Within DFT-r2SCAN, a film, in (010) orientation, of FeNiB2 (approximately 7 Å thick, indexed in the ordered unit cell, with Mn on the outermost Fe sites) is found to have a net magnetic moment μ of 0.58 μ_B/atom.
HgMnO3 (Pm-3m) was studied in optB88-vdW, where its net magnetic moment μ equals 0.60 μ_B/atom.
Within DFT-PBE, a sheet of SnNbVS6 (Cm) (1 layer) is found to have a net magnetic moment μ of 0.14 μ_B/atom.
Within DFT-r2SCAN, the (110) surface of Ca2Ti2MnO8 (C2/m) (10.4 Å film) is found to have a net magnetic moment μ of 0.23 μ_B/atom.
RhCo(11-20) (P-6m2) (thickness t = 9.3 Å) was studied in DFT-PBE, where its net magnetic moment μ equals 1.35 μ_B/atom.
The (11-20) surface of TiCrSe2 (P-3m1) (7.1 Å film) was studied in DFT-PBE, where its net magnetic moment μ equals 1.02 μ_B/atom.
FePb2TaO6 (Fm-3m) was studied in DFT-r2SCAN, where its net magnetic moment μ equals 0.50 μ_B/atom.
Within rev-vdW-DF2, CuFeCl4 (C2/m) is found to have a net magnetic moment μ of 0.83 μ_B/atom.
Within DFT-PBE, the (100) surface of Ni3Pd (Pmmn) (4.2 Å film) is found to have a net magnetic moment μ of 0.60 μ_B/atom.
Within DFT (LDA), a (311) film of Pd (about 10 Å thick, with Fe for the outermost Pd) is found to have a net magnetic moment μ of 0.96 μ_B/atom.
Within WC, the (110) surface of MnZn (Pm-3m) (4.2 Å film) is found to have a net magnetic moment μ of 1.65 μ_B/atom.
VMo3Co4Si4 (P-43m) was studied in DFT-PBE, where its net magnetic moment μ equals 0.15 μ_B/atom.
Within DFT-PBEsol, TbVO4 (I41/amd) is found to have a net magnetic moment μ of 1.00 μ_B/atom.
Within DFT-PBEsol, Co2Ni2Cu(001) (Immm) (thickness t = 12.4 Å) is found to have a net magnetic moment μ of 0.91 μ_B/atom.
Within DFT-PBEsol, a film, in (100) orientation, of Fe2Ni3 (≈7-Å-thick layer, film plane {211} in the underlying cubic frame, outermost Fe exchanged for Pt) is found to have a net magnetic moment μ of 0.99 μ_B/atom.
Within r2SCAN+rVV10, the (110) surface of CoRhAl2 (P4/mmm) (6.2 Å film) is found to have a net magnetic moment μ of 0.17 μ_B/atom.
Within DFT-PBEsol, MnCuCdAl (P4mm) is found to have a net magnetic moment μ of 0.65 μ_B/atom.
Within vdW-DF-cx, MnNi2Cl6 (C2/m) is found to have a net magnetic moment μ of 1.00 μ_B/atom.
Within DFT-PBE, Co2Pd(11-20) (P-3m1) (thickness t = 6.4 Å) is found to have a net magnetic moment μ of 1.30 μ_B/atom.
A film, in (110) orientation, of CoFe (≈12 Å thick, Fe → Ru substitution at the outermost Fe sites) was studied in DFT-PBE, where its net magnetic moment μ equals 2.07 μ_B/atom.
Within AM05, a film, in (100) orientation, of VO2 (≈9 Å thick, O → Se substitution at the outermost O sites) is found to have a net magnetic moment μ of 0.35 μ_B/atom.
MnSeO3(100) (Pnma) (thickness t = 12.0 Å) was studied in DFT-PBEsol (remark: not the ground state), where its net magnetic moment μ equals 1.00 μ_B/atom.
The (110) surface of VAu4 (I4/m) (4.5 Å film) was studied in DFT-PBEsol, where its net magnetic moment μ equals 0.45 μ_B/atom.
alpha-Co(0001) (thickness t = 18.1 Å) was studied in DFT-r2SCAN, where its net magnetic moment μ equals 1.79 μ_B/atom.